Simulation summary

Crystal & Space group & System & Functional & Remark & Result \\
\hline
a free-standing (112) film of 8 cation layers cut from tetragonal (P42/nmc) Hf0.5Zr0.5O2 & - & indexed on a 3.6 × 3.6 × 5.2 Å cell, Hf and Zr in alternate planes, with 3 H2O taken up on each face per 37 Å² cell & one-shot HSE06 on r2SCAN+rVV10 orbitals and geometries & not checked against measurements; it may have no barrier to the lower form; some molecules are loosely bound and turn easily; sensitive to the arrangement of H; only metastable; the k-mesh can miss a band edge & ionisation energy (mean of both faces) 8.00 eV; electron affinity (mean of both faces) 1.70 eV; theoretical band gap (counting any surface states) 6.3 eV \\
one added water molecule (whole or as two hydroxyls) in amorphous Ga-Zn oxide (Ga:Zn = 1:5) & - & at a site beside a void where it rests at charge 0 as two hydroxyls, with O bonded to Zn at 2.01 Å, Zn at 2.05 Å, Zn at 2.09 Å, and O bonded to Ga at 1.94 Å, Zn at 2.07 Å, Zn at 2.12 Å, Fermi level at the conduction band minimum, against water vapour & HISS & a learned potential made the glass; not checked against measurements, and a related check on crystals missed; without dispersion; one site in one model; includes a lasting rearrangement of the glass & formation energy (charge 0) -1.22 eV \\
P21/c ZrO2 & - & clamped to the polar phase's (001) plane at -1% biaxial strain, in its own lowest orientation & HSE06 on r2SCAN+rVV10 geometries & not checked against measurements & energy relative to the polar Pca21 film -50.4 meV per formula unit \\
amorphous InGaZnO4 of low density (4.75 g/cm³) & - & Zn atom (bonded to 4 O; 3.81 Å from the defect) at interstitial H (charge +1; as a hydroxyl; nearest metals Zn at 2.3 Å, Zn at 2.4 Å, In at 2.6 Å, Zn at 2.7 Å and Ga at 2.9 Å) & HSE06 on r2SCAN geometries & such values missed their lab check; a learned potential made the glass; the sign means little, as η is near 1 & quadrupole coupling C_Q of ⁶⁷Zn 27.7 MHz \\
β-Si3N4 & P63/m & vanadium (V, which isn't a vacancy) on Si's site, net spin 1 μB at charge 0 and 2 μB at charge -1 & DFT (r2SCAN) & such values missed their lab check & relaxation energy (charge 0, from the geometry of charge -1) 0.72 eV; Huang Rhys factor (charge 0, from the geometry of charge -1) 9.7; effective phonon energy (charge 0, along the 0/-1 configuration coordinate) 64 meV; relaxation energy (charge -1, from the geometry of charge 0) 0.73 eV; Huang Rhys factor (charge -1, from the geometry of charge 0) 10; effective phonon energy (charge -1, along the 0/-1 configuration coordinate) 63 meV \\
clean Mo(110) & - & reaction ZnEt2 → C4H9Zn* + H* (by C-H scission; ZnEt2 = diethylzinc), 1.12 nm² cell & r2SCAN+rVV10 & this method missed its lab check on barriers & activation barrier (from the adsorbed state) 0.32 eV; transition-state energy (relative to the separated reactants) -1.72 eV \\
amorphous SiCN:H with a hydrogen content of 39 at.% (simulation cell Si36N22C28H54) & - & reaction Si-C + HBr → Si-Br + H-C of one molecule with one Si-C bond, at one 1.91 Å bond picked as typical, with the attacked Si bonded to 1 N and 3 C, and the leaving C to 4 Si at angles of 99°, 102° and 108° to the bond & PBE0-D3(BJ) on r2SCAN+rVV10 geometries & the glass is a bond-switching model & theoretical gap of the cell at Γ (before the molecule comes) 5.46 eV \\
F-covered diamond(100) at 4.0 F atoms/nm², starting from the clean (2×1) symmetric-dimer surface & - & 1.01 nm² cell & RPBE//r2SCAN+rVV10 & r2SCAN+rVV10 missed its lab check on level shifts; r2SCAN+rVV10's magnetism here may be an artefact & shift of the vacuum level from the unmodified surface (against the potential deep in the slab) 0.48 eV \\
monoclinic HfO2 & P21/c & defect pair of interstitial H and substitutional N on the O site, charge -1, spin 1/2, on the O site with 3 Hf at a mean 2.08 Å, about C1 symmetry, nucleus: N with 1 H at 1.03 Å and 3 Hf at 2.10 to 2.17 Å, part of the defect, 2.15 Å from the atom with the most spin & DD-PBE0 on HSE06 geometries & this charge is never the stable one & isotropic ¹⁴N hyperfine coupling a -0.14 MHz; axial ¹⁴N hyperfine coupling b (A∥ = a + 2b) -0.13 MHz; quadrupole coupling eQVzz/h of ¹⁴N 2.77 MHz; net spin on the atom (in its Voronoi cell) 0.005 electrons \\
clean Ru(0001) & - & bis(acetylacetonato)dicarbonylruthenium adsorbed, 1.57 nm² cell, gas at 10 Pa & transition-state theory on rev-vdW-DF2//r2SCAN+rVV10 & this method missed its lab check on desorption; the adsorbed molecule has a nearly broken bond & log10 of the equilibrium fractional coverage by the intact molecule, ignoring reactions (250 °C) 0.0 \\
amorphous mixed oxide of indium, gallium and zinc in the atomic proportions 4:1:1 & - & O atom (bonded to 3 In and 1 Zn; 2.62 Å from the defect) at an O vacancy (charge 0; the missing O was bonded to 3 In and 1 Zn; nearest metals Zn at 1.9 Å, In at 2.0 Å, In at 2.1 Å, In at 2.3 Å and In at 3.7 Å) & LAK on r2SCAN geometries & such values missed their lab check; a learned potential made the glass; it may ionize in a larger cell & quadrupole coupling C_Q of ¹⁷O 4.52 MHz \\
unsupported ultrathin film of alpha-phase Al2O3 (corundum, R-3c) consisting of 8 cation layers parallel to (0001) & - & indexed on a 4.8 × 4.8 × 13.0 Å cell, with 1 HF taken up on each face per 20 Å² cell & r2SCAN on r2SCAN+rVV10 geometries & not checked against measurements; sensitive to the arrangement of H & magnitude of the difference between its faces' vacuum levels 0.00 eV \\
Cu2O(100) with 5.6 bridging OH/nm² (model of native copper oxide) & - & HfCl4 adsorbed, 1.43 nm² cell & rev-vdW-DF2//r2SCAN+rVV10 & not checked against measurements & molecular adsorption energy (negative if bound) -1.35 eV \\
pristine RuAl(110) & - & surface Al atom (bonded to 6 Ru and 3 Al, and to 2 C of the adsorbate; 0.3 Å below the adsorbate-free surface's top heavy atom) beside reacted thiophene (rearranged), coverage 1.00 per nm² & RPBE ΔSCF on r2SCAN+rVV10 geometries & its lab check passed, but had no case like this; other products may be lower & core-level Al 2p3/2 binding-energy shift (relative to the substrate's own line) 0.34 eV \\
4H-SiC & P63mc & B on C's site next to interstitial H, 4H polytype, charge 0, on the C site with 4 Si at 1.89 Å, atom: Si with 3 C at 1.88 to 1.91 Å and 1 B at 1.94 Å, 1.9 Å from the defect & DFT (r2SCAN) & - & Bader charge of Si (ground state) 2.60 e; change in the Bader charge of Si (from the perfect crystal) -0.13 e \\
Ag & Fm-3m & unsupported (111) film with a thickness of 0.47 nm, made, 2 atomic layers, 300 K, current along [10-1] & PBEsol on rescaled r2SCAN geometries & not checked against measurements & ballistic conductance per width (Fermi level shifted by -0.2 eV) 5.73 G₀/nm; ballistic conductance per width (Fermi level shifted by -0.1 eV) 5.94 G₀/nm; ballistic conductance per width (Fermi level shifted by +0.1 eV) 6.12 G₀/nm; ballistic conductance per width (Fermi level shifted by +0.2 eV) 6.01 G₀/nm \\
reaction Hacac* → acac* + H* on Si-terminated PtSi(011) (axes b < a < c) & - & Hacac: acetylacetone (enol), acac: acetylacetonate & harmonic transition-state theory on r2SCAN+rVV10//rev-vdW-DF2 & the same calculation in rev-vdW-DF2 missed its lab check on barriers & log10 of the forward rate constant in s⁻¹ (200 °C) 3.4; log10 of the forward rate constant in s⁻¹ (300 °C) 5.3; log10 of the forward rate constant in s⁻¹ (400 °C) 6.6; log10 of the backward rate constant in s⁻¹ (300 °C, per site at unit coverages) -3.0; log10 of the reaction probability per collision from the gas (300 °C) 0.0 \\
gaseous CoCp2 & - & 10 Pa in 100 Pa of N2 & unimolecular rate theory on ωB97M(2)//PBE0-D3(BJ) & the same calculation in ωB97M-V missed its lab check on main-group rates; far from the other functionals; a ground state's spin is unsure & log10 of an upper bound on the total one-step unimolecular decomposition rate in s⁻¹ (100 °C) -43.8; log10 of an upper bound on the total one-step unimolecular decomposition rate in s⁻¹ (200 °C) -30.3; log10 of an upper bound on the total one-step unimolecular decomposition rate in s⁻¹ (300 °C) -21.5; log10 of an upper bound on the total one-step unimolecular decomposition rate in s⁻¹ (400 °C) -15.3 \\
gas-phase DEA reaction HNiPr2 + e⁻ → (CH3)2CHNHCH(CH2)CH3 + H⁻ & - & parent molecule: diisopropylamine & PBE0-D3(BJ)//ωB97X-D3(BJ) & not checked against measurements & thermochemical threshold energy at 0 K 3.57 eV \\
reaction HCl + Si(OH)(SiH3)3 → SiCl(OH)(SiH3)2 + SiH4 in aqueous solution & - & undissociated molecules at 1 mol/L in pure water, no explicit solvent & LC-ωPBE-D3(BJ)/SMD//B3LYP-D4 & checked against only a few measurements & Gibbs energy of reaction at 25 °C -92.4 kJ/mol \\
interstitial H near the interface of SiO2 on the polar faces of 4H-SiC & - & 1.0 Å into the 4H-SiC from interface 1, the Si face, (0001), of 4H-SiC against SiO2, bonded to 1 C + 1 Si at charge +1, bonded to 3 Si at charge -1 & TASK & one site in one model; shallow levels aren't counted; its depth differs with its charge & stable charge with the Fermi level at the VBM of 4H-SiC 1 e; stable charge with the Fermi level at the CBM of 4H-SiC -1 e \\
α-quartz SiO2(0001) with a surface concentration of geminal silanols of 9.7 × 10¹⁴ cm⁻² & - & ordered monolayer of the silanetriol C12H12O3Si (O-H* + R-Si(OH)3 → O-Si(OH)2R* + H2O, R = biphenyl-4-yl) & optB88-vdW on rev-vdW-DF2 geometries & not checked against measurements; the silanes aren't cross-linked; a small difference, which magnifies errors; at one density or more, includes a rearrangement of the surface & reaction energy per added molecule (on going from 3.25 to 4.87 per nm², negative if favourable) -0.9 eV \\
H-terminated Si(110) (one H per top-layer Si atom) & - & C atom (in C2H5; bonded to 2 H and C, and to Si of the surface) of reacted C2H4 (turned into C2H5 (with H from the slab, on Si)), coverage 0.80 per nm² & r2SCAN ΔSCF on r2SCAN+rVV10 geometries & not checked against measurements; other products may be lower & core-level C 1s binding-energy shift (relative to C bonded to 2 H and C in gaseous C2H4) -2.26 eV; initial-state part of the C 1s shift (relative to C bonded to 2 H and C in gaseous C2H4) 0.16 eV; final-state (screening) part of the C 1s shift (relative to C bonded to 2 H and C in gaseous C2H4) -2.42 eV \\
CO2 adsorbed on Rh(211) precovered with 15.0 O per nm² & - & 1.07 nm² cell & r2SCAN+rVV10//rev-vdW-DF2 & the same calculation in rev-vdW-DF2 missed its lab check on clean surfaces; the surface itself rearranges; the search may have missed a lower arrangement of the layer; the slab's lower magnetic state isn't used & adsorption energy (negative if bound) -0.30 eV \\